DFT results

r²SCAN+rVV10 run on a-SiO2 (4.1 OH/nm²), reaction [C4H12NSi]* + Mo(CO)6 → [C4H12NSi]Mo(CO)5* + CO at a full inhibitor layer of bis(dimethylamino)dimethylsilane (bound by SiMe2(NMe2)2 + H* → SiC4H12N* + C2H7N; 2.1 per nm²), less one molecule per cell,, A = 1.45 nm² per cell (remark: an unconfirmed saddle; one patch of a glass that a learned potential made; the reference layer relaxed to a lower form; the slab has a lower form) finished: Bader partial charge on the reacting N atom in the transition-state structure = -1.49 e, Bader partial charge on the reacting Mo atom in the transition-state structure = 1.42 e, Bader partial charge on the reacting C atom in the transition-state structure = 1.13 e
r²SCAN on HSE06 geometries run on anatase TiO2 (space group I4_1/amd), iron-on-titanium substitution, charge +2, spin 2, about Cs symmetry, nucleus: O with 1 Fe at 1.83 Å and 2 Ti at 2.04 to 2.06 Å, 1.83 Å from the atom with the most spin, mean of 2 alike (remark: a lower, rearranged state exists) finished: ¹⁷O quadrupolar coupling constant CQ = -4.78 MHz, Voronoi atomic spin population ρ = 0.187 electrons
r²SCAN+rVV10 run on Si(100)-(2×1) with 0.5 ML OH and 0.5 ML H (one of each on every dimer, OH all on one side of the row), band of the twist of CH2 bonded to C and N (mixed with the rock of CH3 bonded to C; the lower in wavenumber of 2 such; one mode per cell) at the reacting site after the step O-H* + Hf(NEtMe)4 → O-Hf(NEtMe)3* + HNEtMe, in-plane cell area of 1.2 nm² (remark: the product may have lower forms) finished: harmonic wavenumber = 1292 cm-1
RPBE//rev-vdW-DF2 run on Mo(NH)Cl3(a) + H(a) → Mo(NH)Cl2(a) + HCl(a) step on a β-Mo2N(001) slab with both Mo and N in the terminating layer (remark: the program warned about an electronic state; the saddle is mainly another motion than the bond's breaking) finished: barrier height from the separately adsorbed reactants = 2.47 eV
optB88-vdW//rev-vdW-DF2 run on cyclo[C(CHCH3)CHCHCHCHCH]* → cyclo[C(CHCH2)CHCHCHCHCH]* + H* on Ru(0001) (remark: not checked against measurements) finished: reaction energy at infinite separation of the adsorbed species = -0.20 eV
LAK on r²SCAN geometries run on a-InGaZnO (In:Ga:Zn = 10:1:1), O atom (bonded to 3 In and 1 Zn; 3.51 Å from the defect) at interstitial H (charge -1; as H on metal; nearest metals In at 1.7 Å, In at 2.2 Å, Zn at 2.3 Å, Zn at 3.4 Å and In at 3.5 Å) (remark: such values missed their lab check; a learned potential made the glass; usually not the lowest form at this charge; includes a lasting rearrangement of the glass) finished: ¹⁷O QCC (C_Q) = 2.68 MHz
transition-state theory on optB88-vdW//r²SCAN+rVV10 run on pristine W(110), (cyclopentadienyl)tris(dimethylamido)hafnium adsorbed on a full inhibitor layer of pyridine (bound by pyridine → C5H4N* + ½ H2; 4.7 per nm²), less one molecule per cell,, A = 1.48 nm² per cell (remark: not checked against measurements; with estimated vibrations) finished: kB T² d ln k_des/dT for molecular desorption at 250 °C = 1.02 eV, decadic logarithm of the molecular desorption rate constant in s⁻¹ at 150 °C = 6.9, decadic logarithm of the molecular desorption rate constant in s⁻¹ at 250 °C = 9.3, decadic logarithm of the molecular desorption rate constant in s⁻¹ at 350 °C = 10.8
ωB97M-V//ωB97X-D3(BJ) run on reaction SnFI3(g) + e⁻ → SnFI2⁻(g) + I(g) (remark: not checked against measurements) finished: Eth (thermochemical, 0 K) = -1.71 eV
PBE0-D3(BJ)//ωB97X-D3(BJ) run on gas-phase dissociative electron attachment e⁻ + ZnH(SiMe3) → ZnH + SiMe3⁻ (remark: not checked against measurements) finished: Eth (thermochemical, 0 K) = 2.04 eV
r²SCAN-D4//PBE0-D3(BJ) run on gas-phase reaction Ta(nPr)F4 → TaF4 + nPr finished: ΔH_diss(298 K) of the bond = 262.8 kJ/mol
scalar-relativistic r²SCAN run on isolated Ca⁰–Kr⁰ atom pair, lowest-lying state found, measured from the free-atom dissociation limit (remark: not checked against measurements) finished: pair potential V(r) at r = 2 Å = 4.568 eV, pair potential V(r) at r = 2.2 Å = 2.333 eV, pair potential V(r) at r = 2.4 Å = 1.239 eV, pair potential V(r) at r = 2.6 Å = 0.706 eV, pair potential V(r) at r = 2.8 Å = 0.438 eV, pair potential V(r) at r = 3 Å = 0.293 eV
ωB97M(2)//PBE0-D3(BJ) run on the gas-phase reaction Sn(acac)2 + H2O → Sn(OH)(acac) + Hacac, acac: acetylacetonato (remark: not checked against measurements; the barrier from the reactants' complex may be much higher) finished: single-step enthalpy barrier at 298 K from separated reactants = 66.3 kJ/mol